DFT results

* WMoGeSi3 (P4/mmm): r2SCAN cell length a 3.235 angstrom, c 15.82 angstrom
* La2NiAl4Ge2 (I4/mmm), Y substituting for La, 1 in 8: r2SCAN cell length a 4.247 angstrom, c 19.90 angstrom, mean dopant-site bond length (CN = 9) 3.079 angstrom, volumetric strain based on volume per atom -1.168 %
* dicalcium stannate (Pbam, No. 55), Te_Sn, sublattice concentration 1/8: HSE06 cell length a 5.744 angstrom, cell parameter along the b axis 9.762 angstrom, c 3.277 angstrom, mean dopant-site bond length (CN = 6) 2.190 angstrom, volumetric strain based on volume per atom 0.847 %
* ordered Ge0.875Si0.125 (P1, No. 1), Mn_Si, sublattice concentration 1/4: r2SCAN cell length a 4.015 angstrom, cell parameter along the b axis 6.918 angstrom, c 6.919 angstrom, mean dopant-site bond length (CN = 4) 2.458 angstrom, volumetric strain based on volume per atom 0.734 %
* W2Al (P-3m1, No. 164): r2SCAN cell length a 4.439 angstrom, c 2.724 angstrom, ρ 14.10 g/cc, mean nearest-neighbour distance 2.684 angstrom, shortest interatomic distance 2.664 angstrom
* cubic double perovskite strontium aluminum niobate, Sc_Nb, sublattice concentration 1/4: r2SCAN cell length a 7.819 angstrom, mean dopant-site bond length (CN = 6) 2.068 angstrom, volumetric strain based on volume per atom 1.164 %
* TiTaGe (P31m, No. 157), Nb_Ti, sublattice concentration 1/9: r2SCAN cell length a 6.902 angstrom, c 3.572 angstrom, mean dopant-site bond length (CN = 12) 2.884 angstrom, volumetric strain based on volume per atom 0.607 %
* Ga4Al3As7 (Imm2, No. 44), P_As (site 4 of 7), sublattice concentration 1/14: r2SCAN cell length a 4.001 angstrom, cell parameter along the b axis 4.001 angstrom, c 39.57 angstrom, mean dopant-site bond length (CN = 4) 2.388 angstrom, volumetric strain based on volume per atom -0.828 %
* Zr6C2NSe3 (C2/m, No. 12), Cl_Se (site 1 of 2), sublattice concentration 1/9: r2SCAN cell length a 6.039 angstrom, cell parameter along the b axis 10.46 angstrom, c 6.582 angstrom, mean dopant-site bond length (CN = 6) 2.872 angstrom, volumetric strain based on volume per atom -0.093 %
* Sr5Bi2O2 (P4/mmm, No. 123), Cl_O, sublattice concentration 1/8: r2SCAN cell length a 5.178 angstrom, c 10.04 angstrom, mean dopant-site bond length (CN = 5) 2.893 angstrom, volumetric strain based on volume per atom 3.287 %
* BaSrCa2Sb2O (I4mm, No. 107): r2SCAN cell length a 4.842 angstrom, c 17.47 angstrom
* Ni2In3 (P-3m1, No. 164), Na_Ni, sublattice concentration 1/12: r2SCAN cell length a 4.408 angstrom, c 5.379 angstrom, mean dopant-site bond length (CN = 11) 2.878 angstrom, volumetric strain based on volume per atom 2.889 %
* In7P4AsSb2 (Cm, No. 8): r2SCAN cell length a 18.80 angstrom, cell parameter along the b axis 4.326 angstrom, c 10.59 angstrom
* Ag3Te2 (P2, No. 3), In_Ag (10-fold site), sublattice concentration 1/18: r2SCAN cell length a 4.408 angstrom, cell parameter along the b axis 6.599 angstrom, c 4.442 angstrom, mean dopant-site bond length (CN = 10) 3.217 angstrom, volumetric strain based on volume per atom 2.976 %
* Ti2PdZn (F-43m, No. 216): r2SCAN cell length a 6.262 angstrom
* TiNi3Si4 (Pmc21), Sb substituting for Si (site 3 of 4), 6.25% Sb: r2SCAN cell length a 3.018 angstrom, cell parameter along the b axis 12.32 angstrom, c 5.618 angstrom, mean dopant-site bond length (CN = 10) 2.678 angstrom, volumetric strain based on volume per atom 3.095 %
* Al5NAs3Sb (Cm, No. 8): r2SCAN cell length a 20.42 angstrom, cell parameter along the b axis 3.889 angstrom, c 5.430 angstrom, ρ 3.956 g/cc, mean nearest-neighbour distance 2.262 angstrom, ∠(a, c) of the conventional cell 105.3 °
* ZrTi2C3 (I4/mmm, No. 139): r2SCAN cell length a 3.174 angstrom, c 13.37 angstrom, ρ 5.500 g/cc, mean nearest-neighbour distance 2.147 angstrom, shortest interatomic distance 2.099 angstrom
* Mn2FeNi (I-4m2, No. 119): r2SCAN cell length a 3.636 angstrom, c 7.784 angstrom
* HfZrSn2Se8 (P3m1), Sb substituting for Sn (site 1 of 2), 1 in 6: r2SCAN+D3(BJ) cell length a 3.799 angstrom, c 24.90 angstrom, mean dopant-site bond length (CN = 6) 2.752 angstrom, volumetric strain based on volume per atom 0.329 %
* Fr2ScInBr6 (Fm-3m): r2SCAN cell length a 11.59 angstrom
* C14 Be2W: r2SCAN cell length a 4.441 angstrom, c 7.304 angstrom; vs experimental value: a = 4.44, c = 7.27 Å (MgZn2 type (C14))
* Ti2Pt2GeSi (Pm): r2SCAN cell length a 10.23 angstrom, cell parameter along the b axis 4.175 angstrom, c 10.23 angstrom
* tetragonal silver indium disulfide, O_S, sublattice concentration 1/16: HSE06 cell length a 5.885 angstrom, c 11.20 angstrom, mean dopant-site bond length (CN = 4) 2.313 angstrom, volumetric strain based on volume per atom -2.326 %
* BaCaMg (C2/m, No. 12), Zn_Mg, sublattice concentration 1/12: r2SCAN cell length a 12.13 angstrom, cell parameter along the b axis 7.108 angstrom, c 7.498 angstrom, mean dopant-site bond length (CN = 12) 3.828 angstrom, volumetric strain based on volume per atom -1.254 %
* Ta3WIr4 (Pmmm, No. 47), Pt_Ir (next to 4 Ir, 6 Ta and 2 W), sublattice concentration 1/16: r2SCAN cell length a 3.893 angstrom, cell parameter along the b axis 3.991 angstrom, c 8.040 angstrom, mean dopant-site bond length (CN = 12) 2.816 angstrom, volumetric strain based on volume per atom 0.100 %
* ScSbSe3 (R3m, No. 160): r2SCAN+D3(BJ) cell length a 3.931 angstrom, c 28.43 angstrom, ρ 5.284 g/cc, mean nearest-neighbour distance 2.715 angstrom, average interlayer distance d 9.477 angstrom
* USbBi (P4/nmm, No. 129), Ag_Bi, sublattice concentration 1/8: PBEsol cell length a 4.325 angstrom, c 8.593 angstrom, mean dopant-site bond length (CN = 12) 3.345 angstrom, volumetric strain based on volume per atom -1.764 %
* Cu2ZnSiSe4 (Fmm2): PBEsol cell length a 7.784 angstrom, cell parameter along the b axis 7.789 angstrom, c 10.98 angstrom, ρ 5.350 g/cc, mean nearest-neighbour distance 2.351 angstrom, mean separation ⟨d⟩ between silicon and its 4 closest neighbors 2.318 angstrom; vs experimental value: Cu2ZnSiSe4 (orthorhombic, Pmn21): density 5.22 g/cm³ (experimental density)
* Zn2SnSiN4 (Pmn21), Bi substituting for Si, 1 in 4: r2SCAN cell length a 6.497 angstrom, cell parameter along the b axis 5.699 angstrom, c 5.339 angstrom, mean dopant-site bond length (CN = 4) 2.185 angstrom, volumetric strain based on volume per atom 5.349 %
* La2Rh2Au (P2/m, No. 10): r2SCAN cell length a 3.982 angstrom, cell parameter along the b axis 3.897 angstrom, c 7.734 angstrom, ρ 9.741 g/cc, mean nearest-neighbour distance 2.783 angstrom, mean separation ⟨d⟩ between rhodium and its 7 closest neighbors 2.839 angstrom
* 4H-SnS2 (P63mc): r2SCAN+D3(BJ) cell length a 3.660 angstrom, c 11.91 angstrom; vs experimental value: a = 3.65, c = 11.8 Å (berndtite-4H)